1. F₂ adsorbed on hydroxylated wurtzite ZnO(0001) with 5.6 bridging OH per nm², coverage 0.92 per nm², reacted: split into 2 × F (on Zn), 1 F-F bond opened: r2SCAN+rVV10 (remark: not checked against measurements; a self-trapped state could be lower; the gap nearly closes, so it's sensitive to the cell and method; the slab has an unscreened polarization field) reactive adsorption energy from the gas (negative if exothermic) -4.17 eV
2. hydroxylated anatase TiO2(001), with 4.7 terminal OH per nm², Ti atom (in C11H18OTi; bonded to O and 5 C, and to 2 O of the surface) of the adsorbed product of the step O-H* + O-Ti(C5Me5)(OMe)2* → (O)2Ti(C5Me5)(OMe)* + MeOH (earlier: Ti(C5Me5)(OMe)3 binds at O-H and loses OMe as MeOH), coverage 0.78 per nm²: HSE06 ΔSCF on r2SCAN+rVV10 geometries (remark: not checked against measurements; the real surface's full reconstruction is left out; the product may have lower forms; less sure for a transition metal in a compound) core-level Ti 2p3/2 binding-energy shift (relative to Ti bonded to 3 O and 5 C in gaseous Ti(C5Me5)(OMe)3) 0.75 eV
3. V_O near the nitrided SiO₂/polar-face 4H-SiC interface, 0.4 Å into the amorphous SiO2 from interface 1, the Si face, (0001), of 4H-SiC against nitrided SiO2, total charge 0, reaction: Si-Si + NH3 → Si-NH2 + H-Si: RPBE (remark: one path at one site in one model; an end point may not be fully relaxed; may include a change elsewhere in the stack; not checked against measurements) reverse activation energy 1.10 eV
4. α-quartz silica (space group P3₂21), technetium-on-silicon substitution, charge 0, spin 1/2, about C2 symmetry, nucleus: Tc with 4 O at 1.85 to 1.86 Å, part of the defect and with the most spin: DD-PBE0 on HSE06 geometries (remark: not checked against measurements; the ground state is unsure) ⁹⁹Tc nuclear quadrupole coupling constant (NQCC), eQV_zz/h -6.77 MHz
5. Si(GeH₃)(OH)₂-GeH₃ + H₂O₂ reaction in water (Si–Ge bond oxidation, cluster model of SiGe), 1 explicit waters beyond the reactants, c(etchant) = 1 mol/L, multistep oxidation: r2SCAN-D4/SMD//B3LYP-D4 (remark: this method missed its lab check) ΔG of the reactant complex vs. separated reactants (25 °C) 18.4 kJ mol⁻¹, Gibbs free energy of the first transition state (Si-O bond formation and 2 H transfers) relative to the separated reactants at 25 °C 83.2 kJ mol⁻¹, ΔG(INT) vs. separated reactants (adduct, 25 °C) 53.9 kJ mol⁻¹, Gibbs free energy of TS2 (Ge–O bond formation, Si–Ge and O–O bond cleavage, H transfer) relative to the separated reactants at 25 °C 43.5 kJ mol⁻¹, relative Gibbs energy of the post-reaction complex (25 °C, separated reactants as zero) -453.1 kJ mol⁻¹
6. hydrogen-covered 2×1 silicon (001) surface, band of the wag of BH2 bonded to two Si (mixed with the antisymmetric Si-B stretch of BH2 bonded to two Si; one mode per cell) at the reacting site after the step BH3(g) + H* → BH2* + H2(g) (at a surface Si atom), cell area 2.4 nm²: GGA-PBEsol (remark: not checked against measurements; other bonds also changed, which the equation doesn't show; the product may have lower forms) absolute IR intensity A per cell (E-field perpendicular to the surface) 7.9 km/mol
7. amorphous InGaZnO₄ surface with OH at an areal density of 6.9 nm⁻², C atom (in a molecule with no bond to the surface; bonded to H, 2 C and Co; one of 5 alike) of intact adsorbed CoCp(CO)2, 0.86 nm⁻² coverage: HSE06 ΔSCF on r2SCAN+rVV10 geometries (remark: not checked against measurements; one small patch, and a learned potential made the glass; the surface is metastable, as it has a lower form) core-level C 1s binding-energy shift (relative to C bonded to H, 2 C and Co in gaseous CoCp(CO)2) -0.56 eV
8. amorphous GaZnO_x (Ga/Zn = 2/1), O atom (bonded to 3 Ga; 2.96 Å from the defect) at an O vacancy holding two H (charge +2; as one H on metal and a hydroxyl; the missing O was bonded to 2 Ga and 1 Zn; nearest metals Ga at 1.8 Å, Ga at 1.9 Å, Zn at 3.2 Å, Ga at 3.4 Å and Ga at 3.5 Å): HSE06 on r2SCAN geometries (remark: such values missed their lab check; a learned potential made the glass) C_Q(¹⁷O) 4.78 MHz
9. amorphous Al₂O₃ with 7.2 × 10¹⁴ F atoms/cm², etch step *AlF2 + HF(g) → *AlF2-F + H (on 1 O) (HF splitting its H-F bond), initial bonded neighbors of the site's Al atom: F 1.65 Å, F 1.72 Å, O 1.79 Å, O 1.82 Å, 1.11 nm² slab cell: HSE06-D3(BJ)//r2SCAN+rVV10 (remark: not checked against measurements; one patch of a glass that a learned potential made; one site of one small amorphous model; other bonds change too; the surface is metastable, as it has a lower form) ΔE_min of the same dissociation, separated reactants → lowest product found, any bonding -1.94 eV
10. reaction intermediate (HfF₄ + SiHCl → Hf(SiHClF)F₃, insertion, gas phase), spin singlet, original and newly formed bonds coexisting: ωB97X-D3(BJ) ΔS with respect to the free reactants at 298 K and 1 bar -156.7 J/(mol K), internuclear distance R(Hf–H) of the additional bond between the two reactant fragments 2.17 Å, order of the additional hafnium-hydrogen bond between the two reacting species from Mayer analysis 0.23, internuclear distance R(Hf–Cl) of the additional bond between the two reactant fragments 2.62 Å, order of the additional hafnium-chlorine bond between the two reacting species from Mayer analysis 0.44, Hirshfeld group charge Q of the atoms originating from the first reactant -0.12 e
11. bare Ni(111), ordered monolayer of the amine C4H11N (R-NH2 → RNH2*, R = butyl): BEEF-vdW on rev-vdW-DF2 geometries (remark: not checked against measurements; a small difference, which magnifies errors) energy change per molecule added on taking the packing density from 3.85 to 4.81 per nm² (negative if energy is released) -0.5 eV, energy change per molecule added on taking the packing density from 4.81 to 5.50 per nm² (negative if energy is released) 0.5 eV
12. a-InGaZnO (In:Ga:Zn = 10:1:1), In atom (bonded to 5 O at 2.07 to 2.18 Å), melt-quench model no. 6, without defects: r2SCAN with semicore states (remark: such values missed their lab check, which had only other elements; a learned potential made the glass) indium-115 quadrupolar coupling C_Q -138 MHz